Simulation summary

Ca4PBr5 in C2/m / DFT-PBEsol (remark: doubtful) / directionally averaged hole effective mass (harmonic mean) 0.788 m_e
BaTaNbO6 in Cm / rMGGAC (remark: doubtful) / directionally averaged hole effective mass (harmonic mean) 1.433 m_e
Pb2Zn3S2Te3 in R3m / DFT (LDA) / directionally averaged hole effective mass (harmonic mean) 0.326 m_e
K2PtP2 in Cmcm / DFT-HSE06 (remark: doubtful) / directionally averaged hole effective mass (harmonic mean) 0.496 m_e
InGeO3 in P-31m / r2SCAN+rVV10 / directionally averaged hole effective mass (harmonic mean) 0.842 m_e
Cs3KS2 in P-4m2 / DFT-PBEsol / directionally averaged hole effective mass (harmonic mean) 1.917 m_e / G_Hill 5.86 GPa / Young's modulus (Voigt–Reuss–Hill average) 15.71 GPa / elastic constant C11 24.16 GPa / elastic constant C12 15.10 GPa
LiSrSb in P6_3/mmc / AM05 / directionally averaged hole effective mass (harmonic mean) 0.191 m_e
Be2Hg2STe3 in Pmm2 / DFT-PBEsol (remark: doubtful: the gap is so narrow that the bands may be inverted) / directionally averaged hole effective mass (harmonic mean) 0.095 m_e
Nb4Rh4Ga2BiSb in I-4 / DFT-PBEsol / directionally averaged hole effective mass (harmonic mean) 0.366 m_e / G_Hill 65.92 GPa / Young's modulus (Voigt–Reuss–Hill average) 175.3 GPa / elastic constant C11 248.4 GPa / elastic constant C12 134.7 GPa
RbClF in I4/mmm / DFT-r2SCAN (remark: doubtful) / directionally averaged hole effective mass (harmonic mean) 3.726 m_e
InGa3Sb4Se4 in Cm / rVV10 / directionally averaged hole effective mass (harmonic mean) 0.599 m_e / G_Hill 10.93 GPa / Young's modulus (Voigt–Reuss–Hill average) 28.44 GPa / maximum zone-centre vibrational frequency of the computational cell 238.4 cm⁻¹ / mixing enthalpy with respect to Pm InSbSe and Pm GaSbSe 6.050 meV per atom / polycrystalline Poisson's ratio ν (Hill average) 0.301
Ti2Si3C5 in P3m1 / r2SCAN-L (remark: doubtful) / directionally averaged hole effective mass (harmonic mean) 2.070 m_e
LiSbSe2 in R-3m / DFT-PBEsol / directionally averaged hole effective mass (harmonic mean) 0.660 m_e / G_Hill 26.49 GPa / Young's modulus (Voigt–Reuss–Hill average) 66.05 GPa / elastic constant C11 90.43 GPa / elastic constant C12 27.02 GPa
Ba3Ti2SnO9 in P-3m1 / BLYP / directionally averaged hole effective mass (harmonic mean) 1.133 m_e
SbGaO2S in P4mm / vdW-DF2 / directionally averaged hole effective mass (harmonic mean) 0.880 m_e / elastic constant C11 137.8 GPa / elastic constant C12 92.29 GPa / elastic constant C13 39.27 GPa / elastic constant C33 121.9 GPa
CoIr3Sb4Se4 in R3 / r2SCAN+rVV10 / directionally averaged hole effective mass (harmonic mean) 0.393 m_e
AgCuAl2Se4 in I-42m / mTASK / directionally averaged hole effective mass (harmonic mean) 0.630 m_e
RbGaO2 in I-42d / DFT-r2SCAN / directionally averaged hole effective mass (harmonic mean) 3.587 m_e
Y2C3N6 in C2/m / DFT-r2SCAN (remark: doubtful) / directionally averaged hole effective mass (harmonic mean) 1.569 m_e
RbAgPo in P4/nmm / DFT-HSE06 (remark: doubtful) / directionally averaged hole effective mass (harmonic mean) 0.266 m_e
CdGe2Br6 in C2/m / r2SCAN+rVV10 / directionally averaged hole effective mass (harmonic mean) 1.453 m_e
BeZnS2 in P-4m2 / DFT-PBEsol / directionally averaged hole effective mass (harmonic mean) 0.433 m_e / G_Hill 46.57 GPa / Young's modulus (Voigt–Reuss–Hill average) 118.7 GPa / elastic constant C11 157.6 GPa / elastic constant C12 36.24 GPa
Fr2MgH4 in I4/mmm / r2SCAN+SOC / directionally averaged hole effective mass (harmonic mean) 0.971 m_e
Pb3Zn2S2Se3 in R3m / r2SCAN+rVV10 / directionally averaged hole effective mass (harmonic mean) 0.313 m_e
La4Ga4O4Se3S5 in Pm / DFT-PBEsol (remark: doubtful) / directionally averaged hole effective mass (harmonic mean) 0.530 m_e
ScGa2AlO6 in R-3 / DFT-r2SCAN / directionally averaged hole effective mass (harmonic mean) 2.466 m_e
MgHgBe2Te4 in P3m1 / DFT-PBEsol / directionally averaged hole effective mass (harmonic mean) 0.235 m_e / G_Hill 16.22 GPa / Young's modulus (Voigt–Reuss–Hill average) 43.52 GPa / elastic constant C11 68.43 GPa / elastic constant C12 29.00 GPa
Lu2Zr2S7 in Fd-3m / TASK (remark: doubtful) / directionally averaged hole effective mass (harmonic mean) 0.520 m_e
Mg2TeSe in P4/mmm, superlattice with a 1 + 1 repeat / WC (remark: doubtful) / directionally averaged hole effective mass (harmonic mean) 0.322 m_e
SrNiTeO6 in P312 / r2SCAN+rVV10 / directionally averaged hole effective mass (harmonic mean) 3.149 m_e
Cu4Hg2SiGeS8 in Pm / r2SCAN+rVV10 / directionally averaged hole effective mass (harmonic mean) 0.448 m_e
CaMg2Sb2O8 in P-3 / optPBE-vdW (remark: doubtful) / directionally averaged hole effective mass (harmonic mean) 5.753 m_e